First-principles data

crystal & case & theory & result \\
\hline
first activated complex in the rupture of the Si–N bond of Si(NH$_2$)$_2$(OH)–NH$_2$ (a cluster mimicking silicon nitride) by H$_2$F$_3$⁻ in aqueous medium & 3 further explicit waters, etchant at 1 mol/L, associative path; at this point: Si-F forms & ωB97M-V/SMD//B3LYP-D4 & Si-N Wiberg bond order (bond to the leaving group) 0.78; intrinsic atomic orbital charge on the central Si 1.81 e; intrinsic atomic orbital charge on the leaving N -1.01 e; Si-F Wiberg bond order (forming bond) 0.14 \\
third intermediate (INT3) in the aqueous cleavage of the Si-N bond of SiF$_3$-NHSi(CH$_3$)$_3$, a cluster model of SiCN, by the HF$_2$⁻ anion & 3 further explicit waters, etchant at 1 mol/L, associative path; at this point: adduct & ωB97M-V/SMD//B3LYP-D4 & Si-N Wiberg bond order (bond to the leaving group) 0.45; intrinsic atomic orbital charge on the central Si 1.97 e; intrinsic atomic orbital charge on the leaving N -0.93 e; Si-O Wiberg bond order (new bond) 0.44 \\
second transition state of water-phase Si-N scission in the silicon nitride model Si(NH$_2$)$_2$(OH)-NH$_2$ by a HF/H$_3$PO$_4$ etchant & 3 further explicit waters, etchant at 1 mol/L, its parts already together, associative path; at this point: 2 H transfers & ωB97M-V/SMD//B3LYP-D4 & Si-N Wiberg bond order (bond to the leaving group) 0.43; intrinsic atomic orbital charge on the central Si 1.81 e; intrinsic atomic orbital charge on the leaving N -0.78 e \\